formula & symmetry & functional & result \\
\hline
Au$_{2}$Mg$_{2}$Pd$_{5}$ & No. 12 & r²SCAN & absorption cross section per particle volume (C$_{abs}$/V) for a small sphere immersed in water, 400 to 700 nm 20 μm²/μm³; absorption cross section per particle volume (C$_{abs}$/V) for a small sphere immersed in water, 700 to 1350 nm 5.1 μm²/μm³ \\
Al$_{3}$B$_{4}$EuO$_{12}$ & No. 5 & r²SCAN & average QTAIM atomic volume of Eu 14.6 Å³; average QTAIM atomic volume of Al 3.2 Å³; average QTAIM atomic volume of B 1.4 Å³; average QTAIM atomic volume of O 12.7 Å³ \\
F$_{6}$MoSrTl & No. 163 & r2SCAN+U shifted to the HSE06 gap & static refractive index n(0) 1.59; electronic dielectric constant 2.54; refractive index at 589 nm 1.62; birefringence in the long-wavelength limit 0.023; birefringence value (Δn) at λ = 589 nm 0.023; Abbe number (ν$_{d}$) 35 \\
anhydrite-type ClNaO$_{4}$ & - & r²SCAN & Pugh's ductility index (B/G) 2.05; longitudinal elastic wave velocity (v$_{l}$) 4.09 km s⁻¹; v$_{t}$ 2.22 km s⁻¹; mean sound velocity v$_{m}$ 2.48 km s⁻¹; Debye temperature θ$_{D}$ 313 K; κ$_{min}$ 0.85 W/(m·K) \\
AgGa$_{4}$La$_{2}$Pt$_{3}$ & No. 115 & r²SCAN & C11 160 GPa; C12 78.5 GPa; C13 110 GPa; C33 144 GPa; C44 38.5 GPa; C66 9.5 GPa \\
CoS$_{3}$V & No. 11 & r2SCAN+rVV10 & Pugh's ductility index (B/G) 1.39; longitudinal elastic wave velocity (v$_{l}$) 5.99 km s⁻¹; v$_{t}$ 3.63 km s⁻¹; mean sound velocity v$_{m}$ 4.01 km s⁻¹; Debye temperature θ$_{D}$ 480 K; κ$_{min}$ 1.2 W/(m·K) \\
CaO$_{6}$RhSb & No. 163 & r²SCAN & T$_{ord}$ (mean field) 301 K; Curie-Weiss temperature θ$_{CW}$ 301 K \\
Rb2Ti2O5 & C2/m & r²SCAN & principal component of the electric field gradient at the rubidium site -5.41 ×10²¹ V/m²; rubidium electric field gradient (EFG) asymmetry parameter 0.12; absolute value of the nuclear quadrupole coupling constant of rubidium 17.5 MHz; position of the highest-frequency peak in the rubidium NQR spectrum 8.75 MHz; principal component of the electric field gradient at the titanium site -1.72 ×10²¹ V/m²; titanium electric field gradient (EFG) asymmetry parameter 0.33 \\